indium gallium oxide (amorphous, 1 In per 5 Ga), Ga atom (bonded to 4 O; 3.50 Å from the defect) at an O vacancy holding one H (charge -1; as H on metal; the missing O was bonded to 1 In and 2 Ga; nearest metals Ga at 1.3 Å, Ga at 2.0 Å, In at 2.2 Å, Ga at 3.5 Å and Ga at 3.6 Å) by HSE06 on r2SCAN geometries (remark: such values missed their lab check; a learned potential made the glass; metals trap two of the electrons, and in HSE06 such forms are almost never as stable as charge +1) -> ⁷¹Ga quadrupole coupling constant (C_Q) 27.5 MHz
an O vacancy near the interface of SiO2 on Si(001), 1.3 Å into the amorphous SiO2 from interface 1, total charge 0, reaction: Si-Si + HF → Si-F + H-Si by HISS + transition-state theory with a kT/h prefactor (remark: one path at one site in one model; not checked against measurements) -> log₁₀ of the forward reaction rate (s⁻¹) including zero-point energy at 125 °C -6.0, log₁₀ of the forward reaction rate (s⁻¹) including zero-point energy at 400 °C 2.0, log10 kr (s⁻¹, ZPE-corrected, T = 125 °C) -26.2, log10 kr (s⁻¹, ZPE-corrected, T = 400 °C) -10.0
wurtzite GaN [P63mc], Fe on Ga's site next to interstitial Li, charge +1, spin 5/2, about Cs symmetry, nucleus: N with 3 Ga at 1.94 to 1.95 Å and 1 Fe at 1.96 Å, 1.96 Å from the atom with the most spin, mean of 2 alike by DFT-HSE06 -> Np↑ − Np↓ in the atom's PAW sphere 0.105 electrons
Al3Ti [I4/mmm], free-standing 0.47 nm diameter [110] nanowire, D022 structure, 6 atoms per repeat, as Al4Ti2, in a competing spin state with moments of up to 0.91 μB that sum to 1.84 μB by PBEsol on rescaled r2SCAN geometries (remark: partly reconstructed from the ideal cut) -> E − E_ref per 6-atom cell (ref. = spin state with local moments up to 1.21 μB and a summed moment of 2.52 μB) 0.011 eV
Ge–Si oxidation by H₂SO₅(aq) in SiGe modeled as the GeH₂(OH)-SiH₃ cluster, 3 further explicit H2O molecules, [etchant] 1 M, preassociated, alternative path, one-step oxidation pathway by ωB97M-V/SMD//B3LYP-D4 (remark: this method missed its lab check; ωB97M-V's barriers for Ge and SiGe are far above those from measured etch rates) -> maximum Gibbs energy rise from the reactants or any minimum to a later transition state at 25 °C 85.0 kJ mol⁻¹
clean (111)-oriented copper surface, one impact of a neutral 25 eV Kr atom, at normal incidence, aiming point 0.1 Å from the highest Cu atom, line of incidence 0.10 Å from surface Cu and 1.36 Å from Cu at a depth of 2.1 Å, substrate at 0 K, when the force on the projectile peaks by r2SCAN molecular dynamics (remark: one trajectory, not a mean) -> force experienced by the projectile 47.4 eV/Å, projectile–nearest Cu distance 1.56 Å, depth of the projectile relative to the highest host atom (positive below, negative above) -1.40 Å, projectile KE 8.16 eV
bixbyite yttrium sesquioxide, Al_Y-V_O associate, charge -1, spin 1/2, on the Y site with 6 O at a mean 2.28 Å, about C1 symmetry, nucleus: Y with 5 O at 2.18 to 2.34 Å, 4.12 Å from the atom with the most spin by DFT-HSE06 (remark: hardly checked against measurements for such a metal; the orbital term is left out, and may be large; the isotropic part lacks core polarization) -> A_iso(⁸⁹Y) -76.2 MHz, A_dip(⁸⁹Y) (A∥ = A_iso + 2A_dip) -5.51 MHz
one B atom on free-standing monolayer 1H-MoS2 with O in place of one S of the upper face by r2SCAN+rVV10 (remark: bonds of the sheet break open; a trap on the path costs more to leave; only between two bound sites, not for getting free) -> zero-point correction to the barrier to pass through the sheet from where it lands (from above) 0.03 eV